When Ga2IrMn (I4/mmm) is calculated with PBEsol, the magnetization M is 0.0 μB/atom.
We ran r²SCAN+rVV10 on Cu4MnC2S2 (P-1) (remark: the magnetic order is undecided) and found that its magnetization M is 0.0 μB/atom.
When LiCu2BP2O8(OH)2 (C2/c) is calculated with r²SCAN, the magnetization M is 0.1 μB/atom.
When MgCu2Y2S5 (P2_1/c) is calculated with r²SCAN+rVV10, the magnetization M is 0.0 μB/atom.